DFT results

* monoclinic K3Ag2AuAs2 [C2/m]: PET-OMat-S (machine-learned potential) transverse sound velocity vt of the polycrystalline aggregate 1.339 km/s, θD^el 145.5 K